DFT results

We ran optB88-vdW//rev-vdW-DF2 on H abstraction from adsorbed SiH2OC(CH3)(CHC(CH3)(O)), giving SiHOC(CH3)(CHC(CH3)(O))* + H*, on Si-terminated CoSi2(111) (remark: the same calculation in rev-vdW-DF2 missed its lab check; no saddle, as the path falls straight to the products; the top lies below the separated reactants or products) and found that its energy barrier of the proposed pathway from the adsorbed reactant is -0.07 eV.
We ran optB88-vdW//rev-vdW-DF2 on the decomposition AlClI2* → AlClI* + I* over Al-terminated γ-TiAl(110) (remark: the same calculation in rev-vdW-DF2 missed its lab check; no saddle was found on the path) and found that its energy barrier of the proposed pathway from the adsorbed reactant is 0.04 eV and its apparent barrier along the proposed path, referenced to the gas-phase reactant is -2.17 eV.
When the conversion of Al(CH3CH(CH2)CH3)Cl2(ad) to Al(CH3CH(CH2)CH3)Cl(ad) + Cl(ad) on the mixed Al/Rh termination of RhAl(110) is calculated with rev-vdW-DF2 (remark: this method missed its lab check; no saddle was found on the path), the energy barrier of the proposed pathway from the adsorbed reactant is 0.09 eV and the apparent barrier along the proposed path, referenced to the gas-phase reactant is -1.96 eV.
When the reaction NiF2(a) → NiF(a) + F(a) on δ-Ni2Si(100), Ni termination, b < a < c axis convention is calculated with rev-vdW-DF2 (remark: this method missed its lab check; a pose with a barely broken bond is lower; no saddle, as the path falls straight to the products), the energy barrier of the proposed pathway from the adsorbed reactant is 0.01 eV.
We ran RPBE//rev-vdW-DF2 on the reaction Al(CH3CH(CH2)CH3)2(Me-amd)* → Al(CH3CH(CH2)CH3)2* + Me-amd* on Al-terminated RuAl(100) (Me-amd: N,N'-dimethylacetamidinate) (remark: no saddle was found on the path; the reactant is unbound in this method, so this means little; the top lies below the separated reactants or products) and found that its energy barrier of the proposed pathway from the adsorbed reactant is -0.03 eV.
When the reaction Al(C2H5)(hfac)* → Al(C2H5)* + hfac* on Al-terminated θ-CuAl2(001) (hfac: hexafluoroacetylacetonate) is calculated with RPBE//rev-vdW-DF2 (remark: no saddle was found on the path), the energy barrier of the proposed pathway from the adsorbed reactant is 1.15 eV.
When CO* → C* + O* on Al/Sc-terminated Al3Sc(111) is calculated with optB88-vdW//rev-vdW-DF2 (remark: the same calculation in rev-vdW-DF2 missed its lab check; no saddle, as the path falls straight to the products), the energy barrier of the proposed pathway from the adsorbed reactant is 0.38 eV and the apparent barrier along the proposed path, referenced to the gas-phase reactant is -0.79 eV.
When the reaction Ru(dmpd)* → Ru* + dmpd* on Ru(10-11) (dmpd: 2,4-dimethylpentadienyl) is calculated with rev-vdW-DF2 (remark: this method missed its lab check; no saddle, as the path falls straight to the products), the energy barrier of the proposed pathway from the adsorbed reactant is 0.41 eV.
We ran RPBE//rev-vdW-DF2 on the surface reaction Al(CH3CH(CH2)CH3)F2(ads) → AlF2(ads) + CH3CH(CH2)CH3(ads) on IrAl(110), Al/Ir-terminated (remark: an earlier saddle may be higher; no saddle was found on the path) and found that its energy barrier of the proposed pathway from the adsorbed reactant is 0.54 eV and its apparent barrier along the proposed path, referenced to the gas-phase reactant is -0.64 eV.
When the dissociation of adsorbed MoO2I2 into adsorbed MoO2I and I on O-precovered Mo(110) (10.7 O atoms per nm²) (slab cell with a surface area of 1.12 nm²) is calculated with RPBE//rev-vdW-DF2 (remark: the layer rearranges into a higher form than its reference, and a lower one may exist; it may split as it lands; the layer has a lower arrangement that the search missed; the barrier may be far too high, as the path may not begin at the reactant's lowest pose; no saddle was found on the path), the energy barrier of the proposed pathway from the adsorbed reactant is 0.40 eV.
We ran rev-vdW-DF2 on the reaction Co(CO)3(NO)* → Co(CO)2(NO)* + CO* on Co(0001) (remark: this method missed its lab check; a ligand is bound by another atom than usual; it probably has a faster way to split; no saddle, as the path falls straight to the products) and found that its energy barrier of the proposed pathway from the adsorbed reactant is 0.20 eV.
When the reaction CHCHCCCH* → CHCHC* + CHC* on Ni/Si-terminated NiSi(111) is calculated with rev-vdW-DF2 (remark: this method missed its lab check; no saddle was found on the path), the energy barrier of the proposed pathway from the adsorbed reactant is 1.77 eV.